First-principles data

O⁻ production by DEA to gas-phase MoOBr3 with MoBr3 as the neutral fragment by CCSD(T)//ωB97X-D3(BJ) (remark: not checked against measurements; some of this molecule's thresholds have a large triples correction) → thermochemical threshold at 0 K 4.82 eV
non-crystalline Al2O3 layer over a non-crystalline InGa3Zn2O8 underlayer, O atom (bonded to 1 H at 0.98 Å, 1 Ga at 1.84 Å and 1 Zn at 1.99 Å; bonded to the added H; 1.7 Å into the amorphous InGa3Zn2O8 from the interface) at a Ga vacancy with added 2 H (charge -1; 2.4 Å into the amorphous InGa3Zn2O8 from the interface) in a stack by HSE06 hybrid DFT (remark: one small model of the interface; includes a wider rearrangement of the stack) → q_O (IAO, ground state) -0.90 e
gas-phase ion-pair formation e⁻ + AlMeF2 → AlF2⁻ + CH3⁺ + e⁻ by PBE0-D3(BJ)//ωB97X-D3(BJ) (remark: not checked against measurements) → thermochemical threshold at 0 K 11.59 eV
gaseous MoCp2Cl, name: chlorobis(cyclopentadienyl)molybdenum by ωB97M-V without VV10//ωB97X-D3(BJ) (remark: not checked against measurements) → static isotropic electronic polarizability α_iso 22.4 Å^3
free pair of neutral potassium and nickel atoms, lowest-energy state found, with respect to the isolated atoms by scalar-relativistic r2SCAN (remark: not checked against measurements) → interaction potential at an internuclear distance of 1.1 Å 39.33 eV, interaction potential at an internuclear distance of 1.2 Å 24.03 eV, interaction potential at an internuclear distance of 1.3 Å 14.29 eV, interaction potential at an internuclear distance of 1.4 Å 8.250 eV, interaction potential at an internuclear distance of 1.5 Å 4.603 eV, interaction potential at an internuclear distance of 1.6 Å 2.469 eV
amorphous HfO2 with 6.7 OH/nm², inhibitor layer of 2,2,6,6-tetramethyl-3,5-heptanedione (enol) (bound by Hthd + OH* → C11H19O2* + H2O), in-plane cell area 1.19 nm², areal density of 0.8 molecules/nm² by r2SCAN+rVV10 (remark: one patch of a glass that a learned potential made) → HOMO level of the slab relative to vacuum -5.02 eV, lowest unoccupied level of the slab relative to vacuum -2.22 eV
Ruddlesden-Popper Sr3Ti2O7 with 1 Ca for Sr in 2 formula units, stress-free, space group P1, the ideal Ruddlesden-Popper cell's axes a ≤ b, single domain at 0 K and fixed strain by DFT-LDA (remark: the same calculation in r2SCAN+rVV10 missed its lab check; the cell is polar, so this may be a frozen ferroelectric's response) → relative permittivity εr in the a direction from the D–E chord between ±1 MV/cm 100, P(1 MV/cm) − P(0) along a in the stiffer sense 8.34 μC/cm², dielectric energy density under 1 MV/cm applied in the less polarizable sense along a 3.87 J/cm³, ΔPa at E = 1 MV/cm (softer polarity) 9.28 μC/cm², stored energy density at 1 MV/cm along a (softer field polarity) 4.43 J/cm³
Al(N(CH3)2)2F adsorbed on the Al-terminated γ-TiAl(110) surface by RPBE//rev-vdW-DF2 (remark: the same calculation in rev-vdW-DF2 missed its lab check) → ΔE_ads (negative for stable adsorption) -1.57 eV, energy of formation from Al(s), CH4(g), NH3(g), HF(g) and H2(g) 1.41 eV
a-InZnO (In:Zn = 2:1), In atom (neighbours O at 2.01, 2.06, 2.12, 2.25 and 2.29 Å; nearest metal Zn at 3.02 Å; 2.56 Å from the defect) at interstitial H (charge +1; as a hydroxyl; nearest metals Zn at 2.3 Å, In at 2.6 Å, In at 2.7 Å, In at 2.8 Å and In at 2.8 Å) by r2SCAN meta-GGA (remark: not checked against measurements; a learned potential made the glass; without the cell's charged background, about 0.2 eV higher per unit of positive charge; with the core hole its sign may differ) → initial-state In 1s core-level binding energy shift relative to the In average in the defect-free film 0.01 eV, defect-induced initial-state shift in the In 1s binding energy of the same atom 0.32 eV
hydroxylated β-Ga2O3(010) surface with 5.8 terminal and 5.8 bridging OH groups per nm², Ga atom (in C2H6Ga; bonded to 2 C, and to 2 O of the surface) of the adsorbed product of the step O-H* + GaMe3 → O-GaMe2* + CH4, adsorbate coverage of 0.73 per nm² by PBEsol ΔSCF on r2SCAN+rVV10 geometries (remark: not checked against measurements; the product may have lower forms) → Ga 2p3/2 binding energy shift relative to Ga bonded to 3 C in gas-phase trimethylgallium -1.04 eV
CH-covered Si-terminated IrSi(011) (cell axes b < a < c), surface cell area 1.57 nm² by rev-vdW-DF2 (remark: the surface itself rearranges) → surface work function at 11.4 adsorbates/nm² 4.18 eV, mean atoms-in-molecules (Bader) net charge per adsorbate at 11.4 per square nanometre -1.11 e, surface work function at 12.1 adsorbates/nm² 4.10 eV, mean atoms-in-molecules (Bader) net charge per adsorbate at 12.1 per square nanometre -1.11 e, surface work function at 12.7 adsorbates/nm² 4.02 eV, mean atoms-in-molecules (Bader) net charge per adsorbate at 12.7 per square nanometre -1.09 e
amorphous SiO2 with 4.1 OH/nm², band of the antisymmetric Hf-Cl stretch of Cl bonded to Hf (one mode per cell) at the reacting site before the step O-H* + O-HfCl3* → (O)2HfCl2* + HCl (earlier: HfCl4 binds at O-H and loses Cl as HCl), cell area 1.5 nm² by GGA-PBEsol (remark: not checked against measurements; one small patch, and a learned potential made the glass; less sure, as it couples to atoms that were held) → infrared intensity I⊥ (per cell, field perpendicular to the surface plane) 2.6 km/mol